## CaIn<sub>2</sub>P<sub>2</sub>(0001) [P6<sub>3</sub>/mmc]/Cs<sub>2</sub>S<sub>3</sub>(110) [Cmc2<sub>1</sub>] heterojunction
r2SCAN+rVV10 with HSE06 band edges results
valence band offset E<sub>v</sub>(CaIn<sub>2</sub>P<sub>2</sub>) − E<sub>v</sub>(Cs<sub>2</sub>S<sub>3</sub>): 1.22 eV
conduction band offset E<sub>c</sub>(CaIn<sub>2</sub>P<sub>2</sub>) − E<sub>c</sub>(Cs<sub>2</sub>S<sub>3</sub>): -0.05 eV

## InAlSb (37.5% In)/InAsSb (43.75% Sb) heterostructure grown on In<sub>0.5625</sub>Ga<sub>0.4375</sub>Sb(001)
HSE06 + spin-orbit coupling results
remark: a layer has next to no gap
conduction band offset E<sub>c</sub>(InAs<sub>0.5625</sub>Sb<sub>0.4375</sub>) − E<sub>c</sub>(In<sub>0.375</sub>Al<sub>0.625</sub>Sb): -1.179 eV
valence band offset E<sub>v</sub>(In<sub>0.375</sub>Al<sub>0.625</sub>Sb) − E<sub>v</sub>(InAs<sub>0.5625</sub>Sb<sub>0.4375</sub>): -0.023 eV
calculated band gap E<sub>g</sub> of In<sub>0.375</sub>Al<sub>0.625</sub>Sb: 1.148 eV
calculated band gap E<sub>g</sub> of InAs<sub>0.5625</sub>Sb<sub>0.4375</sub>: -0.053 eV

## MgSe0.8125Te0.1875/GaSb on GaSb(110)
HSE06 + spin-orbit coupling results
valence band offset E<sub>v</sub>(MgSe<sub>0.8125</sub>Te<sub>0.1875</sub>) − E<sub>v</sub>(GaSb): -2.007 eV
calculated band gap E<sub>g</sub> of MgSe<sub>0.8125</sub>Te<sub>0.1875</sub>: 2.832 eV
calculated band gap E<sub>g</sub> of GaSb: 0.593 eV

## Im-3m Cr(100) on Fm-3m NiO(100)
r2SCAN+rVV10 with HSE06 band edges results
remark: this method failed a lab check: a barrier's change between two metals on one substrate
φ<sub>Bn</sub>: 1.59 eV
φ<sub>Bp</sub>: 3.04 eV

## ScIn3 on 4H-SiC(000-1)
r²SCAN results
interfacial energy γ: 1.15 J/m²

## amorphous SiO2/largely crystalline HfO2 with an oxide layer of P
r2SCAN with HSE06's opening results
remark: a learned potential made the glass
calculated slab bandgap: 4.727 eV

## Sb in place of Ge or Si at the interface of CoSi2(001) on Si0.5Ge0.5(001), 1.62×10¹⁴ per cm²
r²SCAN results
remark: a nearly equal site gives another shift; the contact is strongly strained; an idealized interface; this method failed its lab check
energy for Si-site substitution in the Si<sub>0.5</sub>Ge<sub>0.5</sub> interior with respect to the main interfacial site: 0.60 eV
energy for Ge-site substitution in the Si<sub>0.5</sub>Ge<sub>0.5</sub> interior with respect to the main interfacial site: 0.56 eV
energy at the Si site in the seventh atomic layer of Si<sub>0.5</sub>Ge<sub>0.5</sub> relative to the main interface site: 0.51 eV
site energy for Si-site substitution in the third atomic plane of Si<sub>0.5</sub>Ge<sub>0.5</sub> (referenced to the main interfacial site): 0.23 eV
solute energy relative to the main interface site (substituted for Ge, second atomic layer on the Si<sub>0.5</sub>Ge<sub>0.5</sub> side): 0.21 eV
energy of the Si-site substitutional defect in the first atomic layer on the Si<sub>0.5</sub>Ge<sub>0.5</sub> side, relative to the primary interface site: 0.03 eV

## AlTi<sub>4</sub>N<sub>3</sub>(0001) [P6<sub>3</sub>/mmc] with a LuRh<sub>2</sub>(111) [Fd-3m] overlayer
r2SCAN+rVV10 results
ideal work of separation (W<sub>sep</sub>): 5.47 J/m²
shortest interfacial contact distance: 2.59 Å
ΔΦ (LuRh<sub>2</sub> relative to AlTi<sub>4</sub>N<sub>3</sub>): 0.35 eV